gas-phase dissociative ionization e⁻ + IrCp(C2H4)2 → IrCp(C2H4) + C2H4⁺ + 2 e⁻ | ωB97M-V//ωB97X-D3(BJ) (remark: not checked against measurements) | 0 K thermochemical limit for the reaction 12.35 eV
gas-phase dissociative electron attachment e⁻ + CuF(dmap) → CuF⁻ + dmap, dmap: 1-dimethylamino-2-propoxo | ωB97M-V//ωB97X-D3(BJ) (remark: not checked against measurements) | 0 K thermochemical limit for the reaction 2.20 eV
reaction WOCl4(C2H4)(g) + e⁻ → WOCl4⁺(g) + C2H4(g) + 2e⁻ | PBE0-D3(BJ)//ωB97X-D3(BJ) (remark: not checked against measurements) | 0 K thermochemical limit for the reaction 10.52 eV
the gas-phase dissociative ionization e⁻ + 1-C4F8 → CF3CFCFCF2⁺ + F + 2 e⁻, parent molecule: octafluoro-1-butene | PBE0-D3(BJ)//ωB97X-D3(BJ) | 0 K thermochemical limit for the reaction 12.72 eV
gas-phase dissociative electron attachment e⁻ + TaEtCl → TaEt⁻ + Cl | ωB97M-V//ωB97X-D3(BJ) (remark: not checked against measurements; a ground state's spin is unsure) | 0 K thermochemical limit for the reaction 4.73 eV
electron-induced heterolytic cleavage SiH2(OH) → SiH(OH)⁺ + H⁻ in the gas phase | PBE0-D3(BJ)//ωB97X-D3(BJ) (remark: not checked against measurements) | 0 K thermochemical limit for the reaction 10.44 eV
AsH3⁺ + InCl + 2e⁻ fragmentation channel of gas-phase InCl(AsH3) under electron impact | B2GP-PLYP-D3(BJ)//ωB97X-D3(BJ) (remark: not checked against measurements) | 0 K thermochemical limit for the reaction 9.86 eV
gas-phase dissociative electron attachment e⁻ + Hf(NMe2)(OH)2 → Hf(NMe2)(OH)⁻ + OH | r2SCAN-D4//ωB97X-D3(BJ) (remark: not checked against measurements) | 0 K thermochemical limit for the reaction 5.41 eV
the gas-phase ion-pair formation e⁻ + GaCl2(dmae) → GaCl(dmae)⁺ + Cl⁻ + e⁻, dmae: 2-dimethylaminoethoxo | PBE0-D3(BJ)//ωB97X-D3(BJ) (remark: not checked against measurements) | 0 K thermochemical limit for the reaction 7.06 eV
gas-phase dissociative electron attachment e⁻ + SnHMe3 → SnHMe2⁻ + CH3 | r2SCAN-D4//ωB97X-D3(BJ) (remark: not checked against measurements) | 0 K thermochemical limit for the reaction 1.12 eV
the gas-phase ion-pair formation e⁻ + SF2Br → SF2⁺ + Br⁻ + e⁻ | B2GP-PLYP-D3(BJ)//ωB97X-D3(BJ) (remark: not checked against measurements) | 0 K thermochemical limit for the reaction 7.24 eV
gas-phase negative ion formation via e⁻ + CdH2 → CdH + H⁻ | r2SCAN-D4//ωB97X-D3(BJ) (remark: not checked against measurements) | 0 K thermochemical limit for the reaction 2.28 eV
gas-phase dissociative ionization e⁻ + AsH(NHMe)2 → AsH(NHMe) + NHMe⁺ (rearranged) + 2 e⁻ | r2SCAN-D4//ωB97X-D3(BJ) (remark: not checked against measurements) | 0 K thermochemical limit for the reaction 8.53 eV
gas-phase dissociative electron attachment e⁻ + GaEtCl → GaCl + C2H5⁻ | r2SCAN-D4//ωB97X-D3(BJ) (remark: not checked against measurements) | 0 K thermochemical limit for the reaction 1.13 eV
gas-phase electron-impact dissociative ionization e + MoCl3Br → MoCl3⁺ + Br + 2e | CCSD(T)//ωB97X-D3(BJ) (remark: not checked against measurements; some of this molecule's thresholds have a large triples correction) | 0 K thermochemical limit for the reaction 11.72 eV
gas-phase dissociative ionization e⁻ + PhPO3H2 → C6H6O2P (SMILES O=[P](O)c1ccccc1) + OH⁺ + 2 e⁻, parent molecule: phenylphosphonic acid | ωB97M-V//ωB97X-D3(BJ) (remark: not checked against measurements) | 0 K thermochemical limit for the reaction 18.05 eV